Q: What does MACE-MPA-0 (machine-learned potential) give for Ba2Ge2As3P (#5)?
A: The VRH shear modulus G is 14.14 GPa, the modulus of elasticity (Hill average) is 38.17 GPa, the highest Γ-point phonon frequency of the simulation cell is 327.4 1/cm, the excess enthalpy over a mechanical mixture of I-42d BaGeP2 and I-42d BaGeAs2 is 6.828 meV per atom, the Hill-averaged Poisson ratio is 0.350 and the longitudinal sound velocity vl (polycrystalline) is 3.519 km/s.

Task: estimate the EAM (force field) result for Mg3Zr4 (#176).
Answer: VRH shear modulus G 32.19 GPa, modulus of elasticity (Hill average) 86.70 GPa, elastic tensor component C11 133.9 GPa, elastic tensor component C12 77.99 GPa, elastic tensor component C13 62.28 GPa and elastic tensor component C33 178.1 GPa

Task: estimate the MACE-MPA-0+D3(BJ) (machine-learned potential) result for In3Ga3P2SbAs3 (#1).
Answer: VRH shear modulus G 26.65 GPa, modulus of elasticity (Hill average) 70.15 GPa, highest Γ-point phonon frequency of the simulation cell 324.9 1/cm, excess enthalpy over a mechanical mixture of C222 In3Ga3P2Sb4 and C222 In3Ga3P2As4 7.193 meV per atom, Hill-averaged Poisson ratio 0.316 and Vickers hardness (empirical model) 4.025 GPa

Q: What does PET-OMAD-S (machine-learned potential) give for Ba2Sr2Pd2Au (#160)?
A: The VRH shear modulus G is 13.45 GPa, the modulus of elasticity (Hill average) is 35.34 GPa, the highest Γ-point phonon frequency of the simulation cell is 109.8 1/cm, the excess enthalpy over a mechanical mixture of R-3m Sr4Pd2Au and R-3m Ba4Pd2Au is 13.70 meV per atom, the Hill-averaged Poisson ratio is 0.314 and the longitudinal sound velocity vl (polycrystalline) is 2.743 km/s.